{"formula": "C", "case": "substitutional boron in a sheet, 1 out of 32", "xc": "PBEsol", "remark": "doubtful: the k-mesh, or the interpolation on it, may be too coarse", "energy of substitution [eV]": 1.4}
{"formula": "HfC", "sg": "I4/mmm, no. 139", "case": "nitrogen dopant on a carbon site, +0.5% biaxial strain in the (001) plane, 1/16 doping", "xc": "PBEsol", "remark": "doubtful", "energy of substitution [eV]": -2.4}
{"formula": "SiC", "sg": "P3m1, no. 156", "case": "boron dopant on a carbon site (site 1 of 5), 1 out of 20", "xc": "LDA", "remark": "doubtful", "energy of substitution [eV]": 2.1}
{"formula": "TaNbC2", "sg": "R-3m", "case": "O substituting for C, 1 in 14", "xc": "r2SCAN", "energy of substitution [eV]": -2.8}
{"formula": "ordered Ga0.5Al0.5As", "sg": "P1, no. 1", "case": "mercury dopant on a gallium site (site 1 of 3), 1 out of 6", "xc": "PET-OMat-S (machine-learned potential)", "energy of substitution [eV]": 1.4}
{"formula": "ilmenite-type LiAsO3", "case": "nitrogen dopant on an oxygen site, 1 out of 24", "xc": "SevenNet-l3i5 (machine-learned potential)", "energy of substitution [eV]": 4.4}
{"formula": "LiC", "sg": "Immm", "case": "Na substituting for Li, 1 in 16", "xc": "PBEsol", "energy of substitution [eV]": 0.8}
{"formula": "LaRhGe3", "sg": "I4mm", "case": "Sn substituting for Ge (4-fold site), 1 in 15", "xc": "WC", "remark": "doubtful: it includes the strain energy of another functional's geometry", "energy of substitution [eV]": 0.4}
{"formula": "ZrTiH2", "sg": "Pmmm", "case": "W substituting for Ti, 1 in 8", "xc": "r2SCAN", "energy of substitution [eV]": 1.6}
{"formula": "TiTaNb2N4", "sg": "P3m1, no. 156", "case": "zirconium dopant on a tantalum site, 1 out of 4", "xc": "r2SCAN+SOC", "remark": "doubtful: it includes the strain energy of another functional's geometry", "energy of substitution [eV]": -0.9}
{"formula": "Si8C5Ge3", "sg": "P-4, no. 81", "case": "arsenic dopant on a carbon site (site 4 of 4), 1 out of 10", "xc": "PBEsol", "remark": "doubtful", "energy of substitution [eV]": -0.8}
{"formula": "Ag6InSn", "sg": "P4/mmm, no. 123", "case": "mercury dopant on an indium site, 1 out of 4", "xc": "PBEsol", "energy of substitution [eV]": 0.3}
{"formula": "HfTiSSe3", "sg": "P3m1, no. 156", "case": "arsenic dopant on a selenium site (site 3 of 3), 1 out of 12", "xc": "r2SCAN+rVV10", "remark": "doubtful: it includes the strain energy of another functional's geometry", "energy of substitution [eV]": 1.8}
{"formula": "NbP", "sg": "I4_1md, no. 109", "case": "selenium dopant on a phosphorus site, 1 out of 18", "xc": "MACE-MPA-0 (machine-learned potential)", "energy of substitution [eV]": 1.2}
{"formula": "cubic SrTiO3", "case": "gallium dopant on a titanium site, 1 out of 7", "xc": "PBEsol", "energy of substitution [eV]": 5.7}
{"formula": "Sb2STe2", "sg": "R3m, no. 160", "case": "bromine dopant on a sulfur site, 1 out of 7", "xc": "LDA", "remark": "doubtful: it includes the strain energy of another functional's geometry", "energy of substitution [eV]": -0.4}